Calculated properties

- Si(100)-(2×1), with one H on each dimer atom, band of the umbrella of CH3 bonded to N (2 modes per cell) at the reacting site after the step Si-H* + Mo(NtBu)2(NMe2)2 → Si-Mo(NtBu)2(NMe2)* + HNMe2, 1.2 nm² cell: rev-vdW-DF2 (remark: the product may have lower forms) harmonic band position averaged over modes with intensities as weights 1382 cm-1
- low quartz (silica), Ge-S pair ($\mathrm{Ge_{Si}}$–$\mathrm{S_{O}}$), charge -1, spin 1/2, about C1 symmetry, nucleus: Ge with 3 O at 1.81 to 1.84 Å and 1 S at 2.39 Å, part of the defect and with the most spin: PBEsol on HSE06 geometries (remark: a lower, rearranged state exists) Voronoi spin population of the atom 0.368 electrons
- amorphous InGaZnO4 (cooled at 3 K/ps), O atom (bonded to 2 In and 1 Ga; 3.28 Å from the defect) at interstitial H (charge -1; as a hydroxyl; nearest metals Ga at 2.3 Å, Zn at 2.4 Å, Zn at 2.5 Å, Zn at 2.6 Å and In at 2.6 Å): DFT-r2SCAN (remark: such values missed their lab check; a learned potential made the glass; it may ionize in a larger cell; metals trap two of the electrons, and in HSE06 such forms are almost never as stable as charge +1) ¹⁷O NMR quadrupolar coupling parameter C_Q 2.92 MHz, η (EFG) 0.63
- am-Ga$_2$O$_3$, O atom (bonded to 3 Ga; 2.94 Å from the defect) at an O vacancy holding two H (charge +2; as one H on metal and a hydroxyl; the missing O was bonded to 3 Ga; nearest metals Ga at 1.8 Å, Ga at 1.9 Å, Ga at 2.3 Å, Ga at 3.0 Å and Ga at 3.7 Å): DFT-r2SCAN (remark: such values missed their lab check; a learned potential made the glass) ¹⁷O NMR quadrupolar coupling parameter C_Q 6.16 MHz, η (EFG) 0.51
- dissociation of adsorbed Al(CH$_3$CH(CH$_2$)CH$_3$)3I into adsorbed Al(CH$_3$CH(CH$_2$)CH$_3$)2I and adsorbed CH$_3$CH(CH$_2$)CH$_3$ on Al-terminated D0₂₃-ZrAl$_3$(110): optB88-vdW//rev-vdW-DF2 (remark: this method puts whole depositions too far uphill; an adsorbate has partly split) ΔE$_{rxn}$ (species adsorbed separately) -0.21 eV
- am-In$_2$O$_3$, In atom (bonded to 6 O; 3.95 Å from the defect) at an O vacancy (charge 0; the missing O was bonded to 4 In; nearest metals In at 1.9 Å, In at 2.0 Å, In at 2.4 Å, In at 2.5 Å and In at 3.6 Å): DFT-r2SCAN (remark: not checked against measurements; a learned potential made the glass; it may ionize in a larger cell; with the core hole its sign may differ) In 1s BE shift (initial state only) vs. mean In BE of the defect-free film -0.59 eV, In 1s binding energy shift in the initial-state approximation, relative to the same atom without the defect 0.14 eV
- hydroxylated wurtzite ZnO(10-10), with 3.0 terminal OH, 3.0 bridging OH and 3.0 H2O per nm², C atom (in C9H21O3Ti; bonded to 3 H and C; one of 6 alike) of the adsorbed product of the step O-H* + Ti(OiPr)4 → O-Ti(OiPr)3* + iPrOH, coverage 0.75 per nm²: PBEsol ΔSCF on r2SCAN+rVV10 geometries (remark: its lab check passed, but had no case like this; the product may have lower forms) C 1s core ionization energy (relative to the vacuum level of the surface with no adsorbate, calibrated using one experimental peak) 289.52 eV
- ($\bar{1}$11) surface of monoclinic HfO$_2$, originally clean, then Cl-substituted (O replaced by 2 Cl, 1.5 per nm²), recoil ejection of HfCl from the surface, outward-normal kick to the whole HfCl group incl. shared ligands, 6 Hf-O, 1 Hf-Cl and 1 Cl-Hf bonds to the surface, Hf 2.49 Å below the highest atom, 1.31 nm² cell, 0 K: DFT-r2SCAN pre-recoil average Bader net charge of the chlorine atoms bonded to it -0.69 e, pre-recoil average Bader net charge of the hafnium atoms bonded to it 2.61 e, pre-recoil average Bader net charge of the oxygen atoms bonded to it -1.31 e